crystal; space group; theory; cell volume per atom [Å^3/atom]
HgZn4Te5; I-4m2; r2SCAN-L; 30.1
K3NaN4Cl2; Cm; PET-MAD-S 1.6 (machine-learned potential); 21.8
orthorhombic HfZrMn₂Fe₂P₄; C222; DFT-PBEsol; 12.6
InGa2BAsP3; Cm; DFT-PBEsol; 19.5